DFT results

formula & theory & remark & log10(k_f/s⁻¹) at 200 °C & log10(k_f/s⁻¹) at 300 °C & log10(k_f/s⁻¹) at 400 °C \\
\hline
the reaction Nb(CH3)2Cl* → Nb(CH3)2* + Cl* on Si-terminated NbSi2(10-12) & harmonic transition-state theory on r2SCAN+rVV10//rev-vdW-DF2 & the same calculation in rev-vdW-DF2 missed its lab check on barriers; the surface itself rearranges & 4.6 & 6.2 & 7.3 \\